Calculated properties

| crystal | system | method | remark | result |
|---|---|---|---|---|
| antiferrodistortive STO | platinum-for-titanium substitution, charge +1, spin 1/2, about C1 symmetry, nucleus: Sr with 12 O at 2.64 to 2.86 Å, 3.38 Å from the atom with the most spin | HSE06 | some of the distortion may be the host's own | electric quadrupole coupling constant of strontium-87 8.39 MHz; quadrupolar asymmetry parameter η_Q 0.84; atomic spin population (Voronoi partitioning) 0.001 electrons; p-orbital spin population in the atom's PAW sphere 0.001 electrons |
| ferroelectric orthorhombic hafnia | complex of a strontium-for-hafnium substitution and a tantalum-for-hafnium substitution, charge -2, spin 1/2, about C1 symmetry, nucleus: Sr with 8 O at 2.27 to 3.05 Å, part of the defect, 3.7 Å from the atom with the most spin | r2SCAN on HSE06 geometries | the electron may be partly the host's own; the sign means little, as η is near 1 | electric quadrupole coupling constant of strontium-87 -46.7 MHz |